{"compound": "a C dangling bond (backed by three Si) near the interface of SiO2 on the polar faces of 4H-SiC (model 2)", "system": "0.8 Å into the 4H-SiC from interface 2, the C face, (000-1), of 4H-SiC against SiO2, total charge 0, reaction: C• + H2 → C-H + H", "method": "HSE06", "remark": "one path at one site in one model; this method missed its lab check", "initial-state energy on the reaction path, measured from the bare neutral dangling bond and isolated H2 [eV]": -0.01, "E_TS relative to neutral DB + H2(g) [eV]": 0.93, "E_FS − E(DB⁰) − E(H2, gas) [eV]": 0.17, "reaction energy from isolated reactants to isolated products [eV]": 0.16}
{"compound": "Ge DB backed by three Ge atoms near the Ge(001)/GeO2 interface, interface model 2", "system": "0.2 Å into the Ge from interface 2, total charge 0, reaction: Ge• + H2 → Ge-H + H", "method": "RPBE", "remark": "one path at one site in one model; the released atom ends up bonded, not free; not checked against measurements", "initial-state energy on the reaction path, measured from the bare neutral dangling bond and isolated H2 [eV]": 0.50, "E_TS relative to neutral DB + H2(g) [eV]": 2.15, "E_FS − E(DB⁰) − E(H2, gas) [eV]": 0.97, "reaction energy from isolated reactants to isolated products [eV]": 1.93}
{"compound": "near-interface N dangling bond with mixed back bonds (two Ga, one Al) for Si3N4 on polar-oriented Al0.25Ga0.75N", "system": "0.8 Å into the Al0.25Ga0.75N from interface 2, the N face, (000-1), of Al0.25Ga0.75N against Si3N4, total charge 0, reaction: N• + H2 → N-H + H", "method": "RPBE", "remark": "one path at one site in one model; the released atom ends up bonded, not free; not checked against measurements", "initial-state energy on the reaction path, measured from the bare neutral dangling bond and isolated H2 [eV]": 0.49, "E_FS − E(DB⁰) − E(H2, gas) [eV]": -0.12, "reaction energy from isolated reactants to isolated products [eV]": -0.03}
{"compound": "Si dangling bond (backed by three Si) near the interface of HfO2/SiO2 on Si(001) (model 2)", "system": "0.6 Å into the Si from interface 1, the upper (001) face of Si against SiO2, total charge 0, reaction: Si• + H2 → Si-H + H", "method": "r²SCAN", "remark": "one path at one site in one model; the same calculation in HSE06 missed its lab check", "initial-state energy on the reaction path, measured from the bare neutral dangling bond and isolated H2 [eV]": -0.05, "E_TS relative to neutral DB + H2(g) [eV]": 1.12, "reaction energy from isolated reactants to isolated products [eV]": 1.20}
{"compound": "SiO2/Si(001) (model 3)", "system": "Si dangling bond (backed by three Si, a centre of the Pb family) near the interface, 0.9 Å into the Si from interface 1, total charge 0, reaction: Si• + H2 → Si-H + H", "method": "HSE06", "remark": "one path at one site in one model; the released atom ends up bonded, not free; this method missed its lab check", "initial-state energy on the reaction path, measured from the bare neutral dangling bond and isolated H2 [eV]": 0.12, "E_TS relative to neutral DB + H2(g) [eV]": 1.26, "E_FS − E(DB⁰) − E(H2, gas) [eV]": 0.62, "reaction energy from isolated reactants to isolated products [eV]": 1.09}
{"compound": "near-interface N dangling bond back-bonded to three Ga atoms in Al2O3/GaN(0001)", "system": "1.0 Å into the GaN from interface 2, the N face, (000-1), of GaN against Al2O3, total charge 0, reaction: N• + H2 → N-H + H", "method": "LC-ωPBE", "remark": "one path at one site in one model; the start is hardly a minimum; not checked against measurements", "initial-state energy on the reaction path, measured from the bare neutral dangling bond and isolated H2 [eV]": 0.54}
{"compound": "•Si≡Si_2Ge defect in the near-interface region of nitrided SiO2 on Si-lattice-matched strained Si0.75Ge0.25(110)", "system": "0.9 Å into the Si0.75Ge0.25 from interface 2, total charge 0, reaction: Si• + H2 → Si-H + H", "method": "RPBE", "remark": "one path at one site in one model; the released atom ends up bonded, not free; the same calculation in HSE06 missed its lab check", "initial-state energy on the reaction path, measured from the bare neutral dangling bond and isolated H2 [eV]": 0.12, "E_TS relative to neutral DB + H2(g) [eV]": 1.04, "E_FS − E(DB⁰) − E(H2, gas) [eV]": 0.56, "reaction energy from isolated reactants to isolated products [eV]": 1.32}
{"compound": "N-Si2 dangling bond near the polar GaN/Si3N4 interfaces", "system": "5.2 Å into the amorphous Si3N4 from interface 1, the Ga face, (0001), of GaN against Si3N4, total charge 0, reaction: N• + H2 → N-H + H", "method": "HSE06", "remark": "one path at one site in one model; not checked against measurements", "initial-state energy on the reaction path, measured from the bare neutral dangling bond and isolated H2 [eV]": 0.47, "E_TS relative to neutral DB + H2(g) [eV]": 1.10, "E_FS − E(DB⁰) − E(H2, gas) [eV]": 0.26, "reaction energy from isolated reactants to isolated products [eV]": 0.07}
{"compound": "SiO2/Si0.5Ge0.5(001) strained to Si", "system": "Si dangling bond (backed by two Si and one Ge, a centre of the Pb family) near the interface, 0.9 Å into the Si0.5Ge0.5 from interface 1, total charge 0, reaction: Si• + H2 → Si-H + H", "method": "RPBE", "remark": "one path at one site in one model; the released atom ends up bonded, not free; the reactants have a lower arrangement; the same calculation in HSE06 missed its lab check", "initial-state energy on the reaction path, measured from the bare neutral dangling bond and isolated H2 [eV]": 0.37}
{"compound": "an N dangling bond (backed by three Ga) near the interface of SiO2 on the polar faces of GaN", "system": "0.8 Å into the GaN from interface 2, the N face, (000-1), of GaN against SiO2, total charge 0, reaction: N• + H2 → N-H + H", "method": "LC-ωPBE", "remark": "one path at one site in one model; not checked against measurements", "initial-state energy on the reaction path, measured from the bare neutral dangling bond and isolated H2 [eV]": 0.02, "E_FS − E(DB⁰) − E(H2, gas) [eV]": -0.55, "reaction energy from isolated reactants to isolated products [eV]": -0.57}